Simulation summary

When Sn substituting for Al (12-fold site) in Ti6Ni7Al16 (space group Fm-3m) (1 in 16) is calculated with PBEsol, the density of electronic states g(E) within roughly 0.4 eV on either side of the Fermi level is 0.442 states/eV per atom. We ran SCAN+rVV10 on WSi₇GeC₇ (space group #8) (distant pair) and found that its density of electronic states g(E) within roughly 0.4 eV on either side of the Fermi level is 0.188 states/eV per atom.